Computed values

InAl2NP2 [I-4m2, tetragonal]
functional: r²SCAN
length of lattice vector a: 3.731 Å
unit cell dimension c: 15.33 Å
ρ: 3.811 g cm⁻³
mean distance to the closest neighbouring atom: 2.205 Å
shortest In–X distance (X in the first shell): 2.479 Å
d_max from In to its first coordination shell: 2.479 Å

SnPb2SiO8 [Immm]
functional: r²SCAN
electron band mass: 0.15 m₀

V6N2O [P-31m]
functional: PBEsol
room-temperature resistivity: 20 micro-ohm cm

MgCdZn2S4 [Cm, monoclinic], +2.4% biaxial (001) strain at constant perpendicular cell length
functional: PBEsol
calculated lowest direct bandgap: 1.737 eV